Calculated properties

PSiF7 [P-1] | rVV10 | enthalpy of formation -2.45 eV per atom
Al1 Mg2 Na1 S3 Se1 [Cm] | mTASK | electron band mass 0.48 m_e